Simulation summary

compound & symmetry & case & method & remark & result \\
\hline
aqueous acid–base equilibrium [Ti(C$_2$O$_4$)$_2$(H$_2$O)$_3$] ⇌ [Ti(C$_2$O$_4$)$_2$(OH)(H$_2$O)]⁻ + H⁺ + H$_2$O & - & ligand, in any protonation state: oxalate & ωB97M-V/SMD//B3LYP-D4 with 12 explicit outer waters & this method missed its lab check; the method's mean absolute error on like measurements is 1.6 log units & pKa value at 25 °C -4.6; standard Gibbs free energy of reaction at 25 °C -26.0 kJ/mol \\
Si(111), with one OH on each top Si atom & - & reaction O-H* + AlMe3 → O-AlMe2* + CH4 (first ligand exchange), 1.15 nm² cell & r²SCAN+rVV10 & its k-points omit Γ, so the gap may be too wide & energy of the slab's highest occupied state with respect to vacuum prior to reaction -4.56 eV; energy of the slab's lowest unoccupied state relative to the vacuum level before reaction -3.25 eV; slab HOMO energy vs. vacuum after reaction (any gas-phase product removed) -4.94 eV \\
o-hafnium oxide & Pca2$_1$, no. 29 & defect pair of titanium on the hafnium site and zirconium on the hafnium site (Ti$_\text{Hf}$–Zr$_\text{Hf}$), charge -1, spin 1/2, about C1 symmetry, nucleus: Zr with 7 O at 2.04 to 2.30 Å, part of the defect, 3.73 Å from the atom with the most spin & DD-PBE0 on HSE06 geometries & the electron may be partly the host's own & integrated spin magnetization in the atom's Voronoi volume 0.005 electrons \\
Ir(111), with a quarter layer of O in fcc hollows (2×2) & - & band of the C-H stretch of CH2 bonded to two C (the 2nd highest in wavenumber of 3 such; one mode per cell) at the reacting site after the step Ru(EtCp)2 → C14H17Ru* + H* (Ru(EtCp)2 dissociates at a C-H bond of an ethyl's CH3), 1.0 nm² cell & rev-vdW-DF2 & the product may have lower forms & average bond length for the stretching mode 1.117 angstrom \\
MgO & Fm-3m & F on O's site next to a vacancy of Mg, charge +2, spin 3/2, about C2v symmetry, nucleus: O with 5 Mg at 2.06 to 2.08 Å, 3.01 Å from the atom with the most spin, mean of 2 alike & HSE06 & HSE06, which gave the structure, may spread the hole too far & ¹⁷O A-tensor eigenvalue of smallest magnitude -0.46 MHz; ¹⁷O HFC principal value A$_{ii}$ (second largest in magnitude) 2.14 MHz; ¹⁷O principal hyperfine coupling constant (largest in magnitude) -21.2 MHz; core correction A$_{1c}$ to the ¹⁷O Fermi-contact hyperfine coupling 7.94 MHz \\
γ-InSe (R3m) with Sn on 6.25% of the In sites (1.1×10²¹ cm⁻³) & - & bulk layered crystal, periodic array of neutral dopants, site beside 3 Se and 1 In (in its layer's upper half, along z), at the undoped r2SCAN+rVV10 lattice, site symmetry 3m, no spin-orbit coupling & TASK on r²SCAN+rVV10 geometries & not checked against measurements; another form is close in energy, and other methods may prefer it; its carriers are neither clearly free nor bound & total magnetic moment per dopant 0.54 Bohr magnetons; μ(Sn) 0.08 Bohr magnetons; magnetic moment on the atoms neighboring Sn 0.20 Bohr magnetons \\
Ru & P63/mmc & cleavage through a sheet of Al on Ru sites in the (0001) plane, 7.9 Al per nm² or 1 per 2 primitive cells of the plane, neutral cell, cut between atomic planes 2.13 Å apart & r²SCAN & r2SCAN probably overstates the clean faces' magnetism & maximum local magnetic moment at a rigid opening of 0.45 Å 0.37 Bohr magnetons; maximum local magnetic moment at a rigid opening of 0.54 Å 0.41 Bohr magnetons; maximum local magnetic moment at a rigid opening of 0.65 Å 0.44 Bohr magnetons; maximum local magnetic moment at a rigid opening of 0.9 Å 0.48 Bohr magnetons; maximum local magnetic moment at a rigid opening of 1.4 Å 0.49 Bohr magnetons; maximum local magnetic moment at a rigid opening of 2.2 Å 0.51 Bohr magnetons \\
4H-SiC & P63mc & S on C's site next to Ti on Si's site, in its lowest form at each charge & r²SCAN & not checked against measurements & transition level ε(0/+) measured from the VBM 2.27 eV; pressure dependence of the (+1/0) level above E$_V$, d(E$_T$ − E$_V$)/dP 5 meV/GPa; pressure derivative of the (+1/0) level depth below the conduction-band minimum -2 meV/GPa \\
gaseous Te(NHMe)2 & - & name: bis(methylamido)tellurium & G0W0@ωB97X-D3(BJ)//ωB97X-D3(BJ) & not checked against measurements & binding energy of occupied level 8, counted from the highest, with levels of like energy grouped 14.6 eV; binding energy of occupied level 9, counted from the highest, with levels of like energy grouped 15.1 eV; binding energy of occupied level 10, counted from the highest, with levels of like energy grouped 16.1 eV; binding energy of occupied level 11, counted from the highest, with levels of like energy grouped 19.2 eV; binding energy of occupied level 12, counted from the highest, with levels of like energy grouped 21.6 eV; binding energy of occupied level 13, counted from the highest, with levels of like energy grouped 22.0 eV \\
bare W(110) & - & C atom (bonded to H and 2 C, and to 3 W of the surface; one of 2 alike) of intact adsorbed MgCp2, coverage 0.88 per nm² & RPBE ΔSCF on r²SCAN+rVV10 geometries & its lab check passed, but had no case like this; partly dissociated, with a bond stretched by over 18% & E$_B$(C 1s) (E$_F$ = 0, calibrated to one experimental line) 284.74 eV \\
low quartz (silica) & - & cadmium on the silicon site (Cd$_\text{Si}$), charge +2, spin 2, about C2 symmetry, nucleus: Si with 4 O at 1.58 to 1.68 Å, 1.68 Å from the atom with the most spin, mean of 4 alike & HSE06 & a lower, rearranged state exists; the ground state is unsure; the isotropic part lacks core polarization & ²⁹Si isotropic hyperfine coupling constant 8.37 MHz; axial component b of the ²⁹Si hyperfine tensor (A∥ = a + 2b) -0.24 MHz \\
amorphous InGaZnO4 with 6.9 OH per nm² & - & band of the antisymmetric C-H stretch of CH3 bonded to C (4 modes per cell) at the reacting site before the step O-AlMe(OiPr)* + H2O → O-Al(OH)(OiPr)* + CH4 (earlier: AlMe2(OiPr) monomer binds at O-H and loses Me as CH4), 1.2 nm² cell & PBEsol & such values missed their lab check in r2SCAN+rVV10; one small patch, and a learned potential made the glass & intensity-weighted band center in the harmonic approximation 3029 cm⁻¹ \\
aqueous SiH$_2$(OH)-SiH$_3$ + H2O reaction assisted by NH$_3$ (Si–Si cleavage in a cluster model of silicon) & - & 3 further explicit waters, etchant at 1 mol/L, associative path & ωB97M-V/SMD//B3LYP-D4 & this method missed its lab check & ΔG(separated reactants → product complex) at 25 °C -85.7 kJ/mol \\
Si$_{0.5}$Ge$_{0.5}$(100)-(2×1):F (one F per dimer atom) & - & etch step (*Ge)(*Si)(*SiF)GeF + HF(g) → (*Si)(*SiF)GeF2 + *GeH (HF breaking the Ge-Ge back bond), at the Ge that starts bonded to F at 1.75, Si at 2.40, Si at 2.47 and Ge at 2.43 Å, whose 2.43 Å bond breaks, 1.22 nm² cell & HSE06-D3(BJ)//r²SCAN+rVV10 & r2SCAN+rVV10 missed its lab check on barriers; one random arrangement of the alloy & intrinsic activation barrier (referenced to the adsorbed reactants) 1.91 eV; transition-state energy relative to the separated reactants 1.45 eV; ΔE‡_rev 1.02 eV \\
outward diffusion of H at the Si/Ti-terminated TiSi(210) surface & - & axes b < c < a, the most weakly bound atom of an adsorbed layer of 10.3 H atoms/nm² (10 per cell), with the others left on the surface, from its most stable site 2.15 to 4.3 Å deep to that up to 2.15 Å deep & r²SCAN+rVV10 on rescaled rev-vdW-DF2 geometries & not checked against measurements; the saddle leads to a state with another adatom moved & overall activation energy (no ZPE) 0.77 eV \\
reaction Ru(EtCp)2* → Ru(cyclo[C(CHCH3)CHCHCHCH])(EtCp)* + H* on Al-terminated RuAl(100) precovered with 13.6 H per nm² & - & 1.61 nm² cell & harmonic transition-state theory on optB88-vdW//rev-vdW-DF2 & the same calculation in rev-vdW-DF2 missed its lab check on clean surfaces' barriers; any barrier to entering the layer is left out; may be too fast, as any rise to the separated fragments isn't counted & log10 γ (reaction probability per gas-phase collision with the surface, no blocking by the layer, 300 °C) 0.0 \\
single N$_2$ molecule in an interstitial position in amorphous 2:1 Ga-Zn oxide & - & - & HSE06 (relaxed in HSE06) & a learned potential made the glass; not checked against measurements; a lower hop is often missed; one hop doesn't show how mobile it is & standard deviation across sites adjoining voids of the lowest barrier height ΔE‡ for one-step relocation of N$_2$ (net charge 0) 0.52 eV \\
the gas-phase oxidative addition Ir(C2H4)(acac) + HI → IrH(C2H4)(acac)I & - & acac: acetylacetonate & PW6B95-D3(BJ)//ωB97X-D3(BJ) & the same calculation in ωB97M-V missed its lab check on transition metals' reaction enthalpies & reaction enthalpy ΔH$_r$ (298 K) -221.4 kJ/mol \\
alpha-alumina & R-3c, no. 167 & carbon in an interstitial position (C$_\text{i}$), in its lowest form at each charge & HSE06 & a doubtful state; not checked against measurements & transition level ε(2−/−) measured from the VBM 5.46 eV; pressure dependence of the (-1/-2) level above E$_V$, d(E$_T$ − E$_V$)/dP 13 meV/GPa; pressure derivative of the (-1/-2) level depth below the conduction-band minimum 38 meV/GPa \\
normal Si-Si bond with an extra N atom near the interface of SiO$_2$ on the (001) face of Si$_{0.75}$Ge$_{0.25}$ strained to Si & - & 1.6 Å into the Si0.75Ge0.25 from interface 1 & HISS & one site in one model; the defect moves or rebonds away from this site; not checked against measurements & passivation energy referenced to molecular N$_2$ (negative = exothermic, E$_F$ at mid-gap of Si$_{0.75}$Ge$_{0.25}$) -1.82 eV; passivation reaction energy (negative if exothermic) from NH$_3$, releasing 3/2 H$_2$, Fermi level at mid-gap of Si$_{0.75}$Ge$_{0.25}$ -0.59 eV \\
reaction cyclo[CCCHCHCH]* → CCHCHCHC* on Mo(110) precovered with 10.7 O per nm² & - & 1.12 nm² cell & harmonic transition-state theory on RPBE//rev-vdW-DF2 & the layer has a lower arrangement that the search missed & log10 of the forward rate coefficient in s⁻¹ at 200 °C 4.7; log10 of the forward rate coefficient in s⁻¹ at 300 °C 6.2; log10 of the forward rate coefficient in s⁻¹ at 400 °C 7.2 \\
Nb substituting for one Co atom at a depth of 3.8 Å in Co/Si-terminated CoSi$_2$(110) & - & - & rev-vdW-DF2 & this method missed its lab check on pure metals; metastable, as the impurity lies lower away from the site & ΔE for host + Nb(s) → host with Nb replacing one Co + Co(s, ferromagnetic) 2.30 eV \\
wurtzite gallium nitride & P6$_3$mc, no. 186 & defect pair of calcium on the gallium site and a nitrogen-site vacancy (Ca$_\text{Ga}$–V$_\text{N}$), charge 0, atom: N with 3 Ga at 1.89 to 1.90 Å and 1 Ca at 2.22 Å, 2.2 Å from the defect & r²SCAN ΔSCF & such values missed their lab check & N 1s core-level binding energy shift from the defect-free crystal -0.91 eV; N 1s initial-state CLS vs. defect-free bulk -1.01 eV; final-state relaxation contribution to the N 1s BE shift from the perfect-lattice value 0.10 eV \\
C (carbon) & Fd-3m, no. 227 & silicon–vacancy pair (Si$_\text{C}$–V$_\text{C}$), net spin 2 μB at charge 0 and 1 μB at charge -1 & HISS & such values missed their lab check & emission linewidth at 0 K for electron capture by the 0 charge state 0.42 eV; spectral width of the emission at T = 0 K (h⁺ capture, initial q = -1) 0.18 eV \\